DFT results

Mn$_{3}$WO$_{6}$ [R3], neutral Vac$_{O}$ defect (site 2 of 2), 40-atom simulation cell by r2SCAN+rVV10 → total spin moment m$_{s}$ of the cell 20 μ_B, highest spin magnetic moment among all atomic sites 4.325 μ_B
KMnCl$_{3}$ [I4/mcm], neutral Vac$_{K}$ defect, 30-atom simulation cell by DFT-LDA (remark: doubtful) → total spin moment m$_{s}$ of the cell 0.065 μ_B, highest spin magnetic moment among all atomic sites 4.205 μ_B
Li$_{4}$NbFe$_{3}$O$_{12}$ [P2], Mn$_{Fe}$ defect (site 2 of 3), site fraction 1/6 by r2SCAN meta-GGA (remark: not the ground state) → total spin moment m$_{s}$ of the cell 19 μ_B, highest spin magnetic moment among all atomic sites 2.569 μ_B
In$_{3}$Al$_{3}$N$_{4}$P$_{2}$ [P1], Ge$_{P}$ defect (next to 4 Al), site fraction 1/4 by rev-vdW-DF2 (remark: doubtful) → total spin moment m$_{s}$ of the cell 0.234 μ_B, highest spin magnetic moment among all atomic sites 0.056 μ_B
MgAuF$_{5}$ [P$\bar{1}$], Fe$_{Mg}$ defect, site fraction 1/4 by r2SCAN meta-GGA → total spin moment m$_{s}$ of the cell 4 μ_B, highest spin magnetic moment among all atomic sites 4.074 μ_B
Mg$_{3}$BN$_{3}$ [P6$_{3}$/mmc], Se$_{B}$ defect, doped with 12.5% selenium by DFT (PBEsol) → total spin moment m$_{s}$ of the cell 1 μ_B, highest spin magnetic moment among all atomic sites 0.171 μ_B
Ni$_{5}$Si [Cmmm], neutral N$_{i}$ defect, 36-atom simulation cell by r2SCAN meta-GGA (remark: doubtful) → total spin moment m$_{s}$ of the cell 6.862 μ_B
SrLa$_{2}$ZrO$_{6}$ [R3], N$_{O}$ defect (next to 1 Zr), doped with 4.17% nitrogen by r2SCAN+D3(BJ)-ATM → total spin moment m$_{s}$ of the cell 1 μ_B, highest spin magnetic moment among all atomic sites 0.715 μ_B
Cd2B2O5 [P-1], Cu substituting for Cd (site 2 of 2), 1 in 8 by r2SCAN meta-GGA → total spin moment m$_{s}$ of the cell 1 μ_B, highest spin magnetic moment among all atomic sites 0.725 μ_B
Ta$_{2}$O$_{5}$ [Cmmm], Sn$_{Ta}$ defect, site fraction 1/8 by DFT (PBEsol) (remark: doubtful) → total spin moment m$_{s}$ of the cell 0.060 μ_B, highest spin magnetic moment among all atomic sites 0.004 μ_B
HfGeO$_{4}$ [P4/nbm], Sc$_{Hf}$ defect, site fraction 1/8 by DFT-LDA → total spin moment m$_{s}$ of the cell 0.953 μ_B, highest spin magnetic moment among all atomic sites 0.041 μ_B
orthorhombic SrHfO$_{3}$ [Pnma], In$_{Hf}$ defect, site fraction 1/8 by DFT (PBEsol) → total spin moment m$_{s}$ of the cell 1 μ_B, highest spin magnetic moment among all atomic sites 0.104 μ_B
InGaZnO4 [R3m], Pt substituting for In, 1 in 4 by AK13 → total spin moment m$_{s}$ of the cell 0.970 μ_B, highest spin magnetic moment among all atomic sites 0.625 μ_B
InGa$_{5}$Al$_{2}$N$_{8}$ [P3m1], neutral Cu$_{i}$ defect, 48-atom simulation cell by DFT-LDA (remark: doubtful) → total spin moment m$_{s}$ of the cell 0.000 μ_B, highest spin magnetic moment among all atomic sites 0.000 μ_B
CrN [I4/mmm], Ti substituting for Cr, 1 in 16 by r2SCAN+rVV10 (remark: doubtful: the moment doesn't fit the electron count, so bands are partly filled on this k-mesh) → total spin moment m$_{s}$ of the cell 3.176 μ_B, highest spin magnetic moment among all atomic sites 2.487 μ_B
CdSiP$_{2}$ chalcopyrite, Cu$_{Si}$ defect, site fraction 1/10 by SCAN+rVV10 (remark: doubtful: the moment doesn't fit the electron count, so bands are partly filled on this k-mesh) → total spin moment m$_{s}$ of the cell 0.750 μ_B, highest spin magnetic moment among all atomic sites 0.116 μ_B
LaNiO3 [Imma], Mg substituting for Ni, 1 in 8 by BEEF-vdW (remark: doubtful: the result may owe much to the strain of another method's geometry) → total spin moment m$_{s}$ of the cell 3.201 μ_B, highest spin magnetic moment among all atomic sites 0.842 μ_B
LiTaCoAl [F$\bar{4}$3m], neutral Al$_{Ta}$ defect, 32-atom simulation cell by r2SCAN+rVV10 → total spin moment m$_{s}$ of the cell 2 μ_B, highest spin magnetic moment among all atomic sites 0.342 μ_B
Tl$_{4}$PbTe$_{3}$ [I4/mcm], Sb$_{Te}$ defect (10-fold site), doped with 16.7% antimony by optB88-vdW (remark: doubtful: the moment doesn't fit the electron count, so bands are partly filled on this k-mesh) → total spin moment m$_{s}$ of the cell 0.582 μ_B, highest spin magnetic moment among all atomic sites 0.111 μ_B
ZrTiGe4O12 [C2], neutral Li interstitial, 36-atom cell by r2SCAN+D3(BJ) → total spin moment m$_{s}$ of the cell 1 μ_B, highest spin magnetic moment among all atomic sites 0.657 μ_B
Ga$_{4}$SeS$_{3}$ [P$\bar{6}$m2], Ge$_{Ga}$ defect (site 4 of 4), site fraction 1/24 by DFT-LDA (remark: doubtful) → total spin moment m$_{s}$ of the cell 0.246 μ_B, highest spin magnetic moment among all atomic sites 0.035 μ_B
RhSbS$_{3}$, Ni$_{Rh}$ defect in a sheet, site fraction 1/8 by DFT-LDA (remark: doubtful: the moment doesn't fit the electron count, so bands are partly filled on this k-mesh) → total spin moment m$_{s}$ of the cell 1.5 μ_B, highest spin magnetic moment among all atomic sites 0.930 μ_B
Al$_{4}$CN$_{2}$O [I$\bar{4}$2m], neutral C$_{N}$ defect, 40-atom simulation cell by r2SCAN+D3(BJ) → total spin moment m$_{s}$ of the cell 1 μ_B, highest spin magnetic moment among all atomic sites 0.331 μ_B
Sr$_{3}$Sn$_{2}$O$_{7}$ [Cmcm], Ag$_{Sr}$ defect (8-fold site), site fraction 1/6 by MS0 → total spin moment m$_{s}$ of the cell 1 μ_B, highest spin magnetic moment among all atomic sites 0.328 μ_B
In6Al2P5As3 [P1], Sn substituting for P (site 3 of 5), 1 in 10 by HSE06 hybrid DFT (remark: doubtful) → total spin moment m$_{s}$ of the cell 0.000 μ_B, highest spin magnetic moment among all atomic sites 0.000 μ_B
K$_{2}$SrNiN$_{6}$O$_{12}$ [Fm$\bar{3}$], neutral Sr$_{K}$ defect, 44-atom simulation cell by DFT (PBEsol) → total spin moment m$_{s}$ of the cell 4.999 μ_B, highest spin magnetic moment among all atomic sites 1.315 μ_B
MnCu$_{2}$TeO$_{6}$ [R3], neutral Vac$_{Cu}$ defect (3-fold site), 40-atom simulation cell by DFT (PBEsol) (remark: doubtful) → total spin moment m$_{s}$ of the cell 5 μ_B, highest spin magnetic moment among all atomic sites 2.353 μ_B
In$_{4}$Ga$_{2}$AlP$_{7}$ [R3m], neutral Vac$_{P}$ defect (site 3 of 7), 42-atom simulation cell by r2SCAN meta-GGA (remark: doubtful: the moment doesn't fit the electron count, so bands are partly filled on this k-mesh) → total spin moment m$_{s}$ of the cell 0.546 μ_B, highest spin magnetic moment among all atomic sites 0.049 μ_B
Bi$_{2}$O$_{2}$Se [I4/mmm], Be$_{Bi}$ defect, site fraction 1/10 by LAK (remark: doubtful) → total spin moment m$_{s}$ of the cell 0.000 μ_B, highest spin magnetic moment among all atomic sites 0.000 μ_B
Mg$_{3}$CdZn$_{4}$O$_{8}$ [P3m1], neutral Vac$_{Mg}$ defect (site 1 of 3), 48-atom simulation cell by r2SCAN meta-GGA (remark: doubtful: the moment doesn't fit the electron count, so bands are partly filled on this k-mesh) → total spin moment m$_{s}$ of the cell 1.757 μ_B, highest spin magnetic moment among all atomic sites 0.321 μ_B
Tl$_{2}$MnCl$_{2}$Br$_{4}$ [I4/mmm], neutral Cl$_{i}$ defect, 36-atom simulation cell by r2SCAN+rVV10 (remark: doubtful) → total spin moment m$_{s}$ of the cell 13 μ_B
ZrGeO$_{4}$ [I4$_{1}$/a], Ni$_{Ge}$ defect, site fraction 1/4 by r2SCAN meta-GGA → total spin moment m$_{s}$ of the cell 4 μ_B, highest spin magnetic moment among all atomic sites 2.090 μ_B